amorphous In-Ga-Zn oxide (In:Ga:Zn = 2:3:1), O atom (neighbours Ga at 1.88 Å (which has 4 O), In at 2.08 Å (6 O), In at 2.16 Å (5 O); 3.24 Å from the defect) at an O vacancy holding two H (charge +1; as H2; the missing O was bonded to 1 In, 2 Ga and 1 Zn; nearest metals Ga at 2.1 Å, Ga at 2.3 Å, In at 2.4 Å, Zn at 2.8 Å and Ga at 3.4 Å) by LAK on r2SCAN geometries (remark: not checked against measurements; a learned potential made the glass; this form is never the stable one in HSE06) → isotropic hyperfine interaction constant of the ¹⁷O nucleus -102 MHz, smallest-magnitude ¹⁷O A-tensor principal component -94.0 MHz, oxygen-17 principal hyperfine parameter A of intermediate magnitude -94.0 MHz, largest-magnitude ¹⁷O A-tensor principal component -119 MHz
amorphous oxide with a metal composition of In:Ga:Zn = 1:1:2, O atom (neighbours Ga at 1.87 Å (which has 4 O), Zn at 1.95 Å (4 O), Zn at 2.06 Å (4 O), Zn at 2.31 Å (4 O); 2.41 Å from the defect) at interstitial H (charge 0; as H on metal; nearest metals Zn at 1.7 Å, In at 2.2 Å, Zn at 2.4 Å, Zn at 2.6 Å and Zn at 3.2 Å) by HSE06 on r2SCAN geometries (remark: a learned potential made the glass; the structure isn't a minimum in HSE06; this form is never the stable one in HSE06) → isotropic hyperfine interaction constant of the ¹⁷O nucleus -45.9 MHz, smallest-magnitude ¹⁷O A-tensor principal component -23.9 MHz, oxygen-17 principal hyperfine parameter A of intermediate magnitude -24.1 MHz, largest-magnitude ¹⁷O A-tensor principal component -89.8 MHz
InGaZnO$_4$ in a low-density amorphous state at 5.24 g/cm³, O atom (neighbours Ga at 1.93 Å (which has 5 O), Zn at 1.97 Å (4 O), In at 2.18 Å (5 O), In at 2.34 Å (4 O); 4.65 Å from the defect) at an O vacancy holding one H (charge 0; as H on metal; the missing O was bonded to 1 In, 1 Ga and 1 Zn; nearest metals Ga at 1.7 Å, Zn at 1.9 Å, Zn at 2.9 Å, In at 3.1 Å and In at 3.6 Å) by HSE06 on r2SCAN geometries (remark: not checked against measurements; a learned potential made the glass; it may ionize in a larger cell) → isotropic hyperfine interaction constant of the ¹⁷O nucleus -62.3 MHz, smallest-magnitude ¹⁷O A-tensor principal component -54.4 MHz, oxygen-17 principal hyperfine parameter A of intermediate magnitude -54.4 MHz, largest-magnitude ¹⁷O A-tensor principal component -78.1 MHz
amorphous In-Ga-Zn oxide (In:Ga:Zn = 1:4:1), O atom (neighbours Ga at 1.86 Å (which has 3 O), Ga at 1.90 Å (5 O), Ga at 1.90 Å (4 O); 2.12 Å from the defect) at an O vacancy (charge +1; the missing O was bonded to 3 Ga; nearest metals Ga at 1.6 Å, Ga at 1.8 Å, Ga at 2.4 Å, Ga at 3.6 Å and Ga at 3.7 Å) by LAK on r2SCAN geometries (remark: not checked against measurements; a learned potential made the glass; this form is never the stable one in HSE06) → isotropic hyperfine interaction constant of the ¹⁷O nucleus -72.3 MHz, smallest-magnitude ¹⁷O A-tensor principal component -61.3 MHz, oxygen-17 principal hyperfine parameter A of intermediate magnitude -61.7 MHz, largest-magnitude ¹⁷O A-tensor principal component -94.0 MHz
indium gallium oxide (amorphous, 1 In per 2 Ga), O atom (neighbours Ga at 1.87 Å (which has 3 O), In at 2.17 Å (6 O), In at 2.21 Å (6 O); 2.49 Å from the defect) at an O vacancy (charge +1; the missing O was bonded to 1 In and 2 Ga; nearest metals Ga at 1.8 Å, Ga at 2.0 Å, In at 2.3 Å, In at 3.3 Å and Ga at 3.5 Å) by LAK on r2SCAN geometries (remark: not checked against measurements; a learned potential made the glass; it may ionize in a larger cell; this form is never the stable one in HSE06) → isotropic hyperfine interaction constant of the ¹⁷O nucleus -89.0 MHz, smallest-magnitude ¹⁷O A-tensor principal component -76.0 MHz, oxygen-17 principal hyperfine parameter A of intermediate magnitude -76.0 MHz, largest-magnitude ¹⁷O A-tensor principal component -116 MHz
amorphous oxide with a metal composition of In:Ga:Zn = 1:2:1, O atom (neighbours Ga at 1.90 Å (which has 3 O), Ga at 1.91 Å (5 O), Zn at 2.09 Å (5 O), In at 2.28 Å (6 O); 2.95 Å from the defect) at an O vacancy (charge +1; the missing O was bonded to 2 Ga and 1 Zn; nearest metals Ga at 1.7 Å, Zn at 2.0 Å, Ga at 2.6 Å, Zn at 3.4 Å and Ga at 3.5 Å) by DFT-r2SCAN (remark: not checked against measurements; a learned potential made the glass; this form is never the stable one in HSE06) → isotropic hyperfine interaction constant of the ¹⁷O nucleus -38.8 MHz, smallest-magnitude ¹⁷O A-tensor principal component -31.0 MHz, oxygen-17 principal hyperfine parameter A of intermediate magnitude -31.1 MHz, largest-magnitude ¹⁷O A-tensor principal component -54.4 MHz
indium zinc oxide (amorphous, 1 In per 1 Zn), O atom (neighbours Zn at 1.93 Å (which has 3 O), In at 2.06 Å (5 O), Zn at 2.08 Å (4 O); 2.64 Å from the defect) at an O vacancy (charge +1; the missing O was bonded to 3 In and 1 Zn; nearest metals Zn at 1.8 Å, In at 2.1 Å, In at 2.1 Å, In at 2.9 Å and In at 3.1 Å) by LAK on r2SCAN geometries (remark: not checked against measurements; a learned potential made the glass; it may ionize in a larger cell; this form is never the stable one in HSE06) → isotropic hyperfine interaction constant of the ¹⁷O nucleus -33.1 MHz, smallest-magnitude ¹⁷O A-tensor principal component -20.2 MHz, oxygen-17 principal hyperfine parameter A of intermediate magnitude -20.5 MHz, largest-magnitude ¹⁷O A-tensor principal component -58.7 MHz
gallium zinc oxide (amorphous, 5 Ga per 1 Zn), O atom (neighbours Ga at 1.86 Å (which has 5 O), Ga at 1.89 Å (3 O), Zn at 1.90 Å (4 O); 3.34 Å from the defect) at an O vacancy holding one H (charge 0; as H on metal; the missing O was bonded to 3 Ga; nearest metals Ga at 1.7 Å, Ga at 2.2 Å, Ga at 2.4 Å, Ga at 3.1 Å and Zn at 3.5 Å) by DFT-r2SCAN (remark: not checked against measurements; a learned potential made the glass; this form is never the stable one in HSE06) → isotropic hyperfine interaction constant of the ¹⁷O nucleus -73.0 MHz, smallest-magnitude ¹⁷O A-tensor principal component -58.0 MHz, oxygen-17 principal hyperfine parameter A of intermediate magnitude -58.0 MHz, largest-magnitude ¹⁷O A-tensor principal component -103 MHz
amorphous In-Ga oxide (In:Ga = 2:1), O atom (neighbours In at 2.14 Å (which has 3 O), In at 2.17 Å (6 O), In at 2.18 Å (5 O), In at 2.41 Å (6 O); 2.83 Å from the defect) at an O vacancy holding one H (charge 0; as H on metal; the missing O was bonded to 2 In and 2 Ga; nearest metals Ga at 1.9 Å, Ga at 2.1 Å, In at 2.2 Å, In at 2.6 Å and Ga at 3.4 Å) by LAK on r2SCAN geometries (remark: not checked against measurements; a learned potential made the glass; it may ionize in a larger cell; this form is never the stable one in HSE06) → isotropic hyperfine interaction constant of the ¹⁷O nucleus -86.0 MHz, smallest-magnitude ¹⁷O A-tensor principal component -72.0 MHz, oxygen-17 principal hyperfine parameter A of intermediate magnitude -72.0 MHz, largest-magnitude ¹⁷O A-tensor principal component -113 MHz
amorphous oxide with a metal composition of In:Ga:Zn = 3:1:2, O atom (neighbours Zn at 1.84 Å (which has 3 O), Ga at 1.86 Å (3 O), Zn at 2.13 Å (4 O); 2.45 Å from the defect) at an O vacancy (charge +1; the missing O was bonded to 1 In, 1 Ga and 2 Zn; nearest metals Ga at 1.9 Å, Zn at 2.0 Å, Zn at 2.4 Å, In at 2.6 Å and In at 3.4 Å) by HSE06 on r2SCAN geometries (remark: not checked against measurements; a learned potential made the glass; this form is never the stable one in HSE06) → isotropic hyperfine interaction constant of the ¹⁷O nucleus -48.4 MHz, smallest-magnitude ¹⁷O A-tensor principal component -35.8 MHz, oxygen-17 principal hyperfine parameter A of intermediate magnitude -36.6 MHz, largest-magnitude ¹⁷O A-tensor principal component -72.9 MHz
amorphous In-Ga-Zn oxide (In:Ga:Zn = 2:1:2), O atom (neighbours Ga at 1.91 Å (which has 5 O), Zn at 1.92 Å (4 O), In at 2.06 Å (5 O); 2.33 Å from the defect) at interstitial H (charge 0; as H on metal; nearest metals Zn at 1.7 Å, Zn at 1.8 Å, In at 2.9 Å, In at 3.3 Å and In at 3.5 Å) by HSE06 on r2SCAN geometries (remark: a learned potential made the glass; the structure isn't a minimum in HSE06; this form is never the stable one in HSE06) → isotropic hyperfine interaction constant of the ¹⁷O nucleus -50.3 MHz, smallest-magnitude ¹⁷O A-tensor principal component -27.1 MHz, oxygen-17 principal hyperfine parameter A of intermediate magnitude -27.5 MHz, largest-magnitude ¹⁷O A-tensor principal component -96.2 MHz
gallium zinc oxide (amorphous, 1 Ga per 5 Zn), O atom (neighbours Zn at 1.83 Å (which has 3 O), Zn at 1.93 Å (4 O), Zn at 1.94 Å (4 O); 3.13 Å from the defect) at an O vacancy (charge +1; the missing O was bonded to 1 Ga and 3 Zn; nearest metals Ga at 1.7 Å, Zn at 1.9 Å, Zn at 2.5 Å, Zn at 2.7 Å and Ga at 3.2 Å) by LAK on r2SCAN geometries (remark: not checked against measurements; a learned potential made the glass; this form is never the stable one in HSE06) → isotropic hyperfine interaction constant of the ¹⁷O nucleus -50.6 MHz, smallest-magnitude ¹⁷O A-tensor principal component -36.1 MHz, oxygen-17 principal hyperfine parameter A of intermediate magnitude -36.7 MHz, largest-magnitude ¹⁷O A-tensor principal component -79.2 MHz